First-principles data

crystal, symmetry, case, theory, remark, defect formation energy [eV]
tetragonal Al₅IrHf, #123, "neutral iridium antisite on the aluminum site (11-fold site), 56-atom simulation cell, with respect to the elemental phases", hybrid DFT (HSE06), doubtful: it includes the strain energy of another functional's geometry, -0.58